{"compound": "cubic diamond (carbon)", "system": "Be-Be pair (Be(C)–Be(C))", "method": "HSE06", "E_b for (Be(C)-Be(C))^{+} from Be(C)^{0} + Be(C)^{+} (positive if bound) [eV]": 3.22, "E_b for (Be(C)-Be(C))^{0} from Be(C)^{0} + Be(C)^{0} (positive if bound) [eV]": 3.12, "E_b for (Be(C)-Be(C))^{-} from Be(C)^{-} + Be(C)^{0} (positive if bound) [eV]": 2.98, "E_b for (Be(C)-Be(C))^{2-} from Be(C)^{-} + Be(C)^{-} (positive if bound) [eV]": 2.33}
{"compound": "ScInO3", "space_group": "R-3, no. 148", "system": "In monovacancy (V(In)), optimal growth conditions for forming the defect", "method": "r²SCAN with HSE06 band edges", "remark": "further charges may be stable", "defect formation energy ΔH_D,q (q = +2, E_F = E_V) [eV]": 3.17, "defect formation energy ΔH_D,q (q = +1, E_F = E_V) [eV]": 4.38, "defect formation energy ΔH_D,q (q = 0, E_F = E_V) [eV]": 6.05, "defect formation energy ΔH_D,q (q = -1, E_F = E_V) [eV]": 7.47, "defect formation energy ΔH_D,q (q = -2, E_F = E_V) [eV]": 8.70, "defect formation energy ΔH_D,q (q = -3, E_F = E_V) [eV]": 10.60}
{"compound": "Hg2ZnS3", "space_group": "Cmc21, no. 36", "system": "F-on-S substitution (F(S)), Wyckoff site 4a, x = 0, y = 0.36, z = 0.85", "method": "HSE06", "(+/0) CTL above the VBM [eV]": 1.26, "(+/0) CTL below the CBM [eV]": 0.00}
{"compound": "YxSc1−xB2 (x = 0.5)", "space_group": "P6/mmm, no. 191", "system": "random alloy", "method": "r2SCAN", "formation enthalpy [eV/atom]": -0.7}
{"compound": "AgC2S2O6F6", "space_group": "P-1", "method": "HSE06", "calculated monolayer bandgap E_g [eV]": 2.18}
{"compound": "Ni(VO)2(PO4)2", "space_group": "P21/c", "system": "(10-1) surface, ending in V over 2 O", "method": "r²SCAN+U", "specific surface energy [J m⁻²]": 1.2}
{"compound": "BaMgAsF", "space_group": "P4/nmm", "system": "C on As's site", "method": "HSE06", "(+/0) CTL above the VBM [eV]": 0.19, "(+/0) CTL below the CBM [eV]": 2.01, "(0/-) CTL above the VBM [eV]": 1.17, "(0/-) CTL below the CBM [eV]": 1.03}
{"compound": "KZnAs (11-20)", "space_group": "P63/mmc, no. 194", "system": "terminated by half a plane of KZnAs over KZnAs", "method": "r²SCAN+rVV10", "shift of the outer K atoms toward the vacuum, relative to the slab midplane [angstrom]": 0.19, "shift of the outer Zn atoms toward the vacuum, relative to the slab midplane [angstrom]": -0.62, "shift of the outer As atoms toward the vacuum, relative to the slab midplane [angstrom]": 0.20}
{"compound": "Hg(PF6)I", "space_group": "P1, no. 1", "method": "r²SCAN+rVV10", "volume [Å^3/atom]": 17}
{"compound": "zincblende SiGe", "system": "H-Sn pair (H(i)–Sn(Ge)), ordered alloy phase", "method": "HSE06", "remark": "Sn_Ge–H_i(+1) can rearrange into a lower defect", "(+/-) CTL above the VBM [eV]": 0.46, "(+/-) CTL below the CBM [eV]": 0.64}
{"compound": "AgCu2O2(SO4)2 (001)", "space_group": "C2/m, no. 12", "system": "terminated by half a plane of AgO2 over S", "method": "r2SCAN", "on-site magnetic moment μ of the outermost O atoms [Bohr magnetons]": 0.00}
{"compound": "monocalcium aluminate", "space_group": "P21/m, no. 11", "system": "interstitial O (O(i))", "method": "r²SCAN with HSE06 band edges", "remark": "further charges may be stable", "unpaired-spin count for q = +1": 1, "unpaired-spin count for q = 0": 0.00, "unpaired-spin count for q = -1": 1, "unpaired-spin count for q = -2": 0.00}
{"compound": "spinel Y2MgS4", "space_group": "Fd-3m, no. 227", "system": "Ni-on-Mg substitution (Ni(Mg))", "method": "r²SCAN with HSE06 band edges", "unpaired-spin count for q = +1": 3, "unpaired-spin count for q = 0": 2, "unpaired-spin count for q = -1": 1}
{"compound": "wurtzite beryllium oxide", "system": "H-B pair (H(i)–B(Be))", "method": "PBE0", "remark": "B_Be–H_i(-4) may not be converged", "(2-/4-) CTL above the VBM [eV]": 8.92}
{"compound": "Te2O3F2", "space_group": "P-1, no. 2", "system": "Sb-on-Te substitution (Sb(Te)), on the 2i (0.36, 0.03, 0.76) site", "method": "r²SCAN+rVV10 with HSE06 band edges", "remark": "further charges may be stable", "(+/-) CTL above the VBM [eV]": 1.63, "(+/-) CTL below the CBM [eV]": 3.03}
{"compound": "wurtzite indium phosphide", "system": "H interstitial (H(i))", "method": "HSE06", "(+/-) CTL above the VBM [eV]": 1.26, "(+/-) CTL below the CBM [eV]": 0.22}
{"compound": "ZnMoN2 (0001)", "space_group": "P63mc, no. 186", "system": "terminated by N over Mo and, on the other side, terminated by Zn over N", "method": "r2SCAN", "average surface energy [J m⁻²]": 2.19, "tensile surface stress averaged over both faces and all in-plane directions [N/m]": 0.1}
{"compound": "Sr5Ga6O14", "space_group": "P21/c, no. 14", "system": "O monovacancy (V(O)), 4e position (0.1, 0.18, 0.84), grown under conditions most conducive to this defect", "method": "r²SCAN with HSE06 band edges", "remark": "further charges may be stable", "defect formation energy ΔH_D,q (q = +2, E_F = E_V) [eV]": -4.31, "defect formation energy ΔH_D,q (q = +1, E_F = E_V) [eV]": -1.01, "defect formation energy ΔH_D,q (q = 0, E_F = E_V) [eV]": 1.04}
{"compound": "Ba3Sb2O6 (01-1)", "space_group": "P-1, no. 2", "system": "terminated by Ba over O", "method": "r2SCAN", "shift of the outer Ba atoms toward the vacuum, relative to the slab midplane [angstrom]": -0.07}
{"compound": "ScxMn1−xB2 (x = 0.75)", "space_group": "P6/mmm, no. 191", "system": "random alloy", "method": "r2SCAN", "volume [Å^3/atom]": 10}
{"compound": "Ir3Si7", "space_group": "Im-3m", "system": "(110) surface, ending in IrSi over Si, from the bulk band edges", "method": "HSE06", "ionisation energy [eV]": 5.0}
{"compound": "NaBa2ReO6", "space_group": "Fm-3m", "system": "(100) surface, ending in half a plane of Ba over O, from the bulk band edges", "method": "HSE06", "electron affinity χ [eV]": 1.6}
{"compound": "CaReO4Cl·2H2O (130)", "space_group": "Cmcm, no. 63", "system": "terminated by O (out of ReO4) over ClH2, ReO3 (out of ReO4) and Ca, from the bulk band edges", "method": "HSE06", "ionisation energy [eV]": 8.6}
{"compound": "4H-SiC", "space_group": "P63mc", "system": "Be on Si's site next to interstitial F", "method": "HSE06", "remark": "Be_Si–F_i can rearrange into a lower defect", "(0/-) CTL above the VBM [eV]": 1.00, "(0/-) CTL below the CBM [eV]": 2.14, "(-/3-) CTL above the VBM [eV]": 2.82, "(-/3-) CTL below the CBM [eV]": 0.32}